Q: What does rVV10 give for VZr2Se3S3 (P1)?
A: The magnetic moment per atom is 0.11 μB per atom.

Q: What does DFT-HSE06 give for NiO (R-3m) (-1% uniaxial strain along [1-100])?
A: The magnetic moment per atom is 0.00 μB per atom.

Task: estimate the DFT-HSE06 result for InNiVBr6 (P312) (remark: not the ground state).
Answer: magnetic moment per atom 0.45 μB per atom

Task: estimate the optB86b-vdW result for CmCo2 (Fd-3m) (on the lattice of CmPt2).
Answer: magnetic moment per atom 3.01 μB per atom

Task: estimate the DFT-HSE06 result for Ta2NbCo6Ga3 (Immm).
Answer: magnetic moment per atom 0.52 μB per atom

Q: What does DFT-r2SCAN give for TiRhNiCu (Pmmm) (on the lattice of HfRhNiCu)?
A: The magnetic moment per atom is 0.00 μB per atom.

Q: What does DFT-HSE06 give for NaPrSe2 (R-3m)?
A: The magnetic moment per atom is 0.50 μB per atom.

Q: What does r²SCAN+SOC give for LaBiRuAlO6 (R3)?
A: The magnetic moment per atom is 0.10 μB per atom.